Simulation summary

When a layer of atomic nitrogen on the (111) surface of molybdenum (N at a coverage of 9.7 × 10¹⁸ atoms m⁻²) is calculated with rev-vdW-DF2 (remark: this method missed its lab check on pure metals; the layer reconstructs the surface, and other reconstructions may be lower), the mean adsorption energy per N atom, N taken from gaseous NH3 minus 3/2 H2, negative if exothermic is -0.57 eV.